Simulation summary

OsTaLi2O6 in No. 146 by GGA-PBE → DOS at the Fermi level 0.475 states/eV per atom, spin polarization ratio near the Fermi energy 52.48 %, maximum atom-resolved spin moment 1.323 μ_B